mBEEF predicts that a neutral vacancy on the Fe sublattice (site 3 of 6) in MnFe<sub>14</sub>Ga (Cmmm) (supercell of 32 atoms) has a near-Fermi-level density of states (DOS, window half-width ≈ 0.4 eV) of 0.868 states/eV per atom, a DOS spin polarization near E<sub>F</sub> of -56.93 %, a net μ<sub>spin</sub> per cell of 77.59 Bohr magnetons and a maximum local spin moment of 3.529 Bohr magnetons.

r2SCAN+rVV10 predicts that Pb substituting for Sn (site 2 of 4) in HfSn<sub>4</sub>S<sub>2</sub>Se<sub>8</sub> (P3m1) (1 of 12 replaced) has a lattice parameter a of 3.788 angstrom, a c-axis length of 30.81 angstrom, an average of the 6 shortest interatomic distances from the doping site of 2.782 angstrom and a volume change per atom of 0.379 %.